Calculations on three-step thermal ALD of Mo on the Mo(110) surface with sequential MoOCl3, CH3CH2I and H2 exposures (doses: 10 Pa for 2 s then 100 Pa for 10 s then 100 Pa for 10 s, with 5 s purges) with a mean-field microkinetic model on optB88-vdW//rev-vdW-DF2 (worse than guessing on published processes) (remark: this model missed its lab check; saturation is unsure, as dense layers rebuild the surface; no growth of Mo; that may be false, as this functional puts deposition too far uphill; the outcome rests on a by-product's vapour pressure, which is very unsure) yield a net growth per cycle (GPC) of Mo at 100 °C of 0.00 atoms/nm².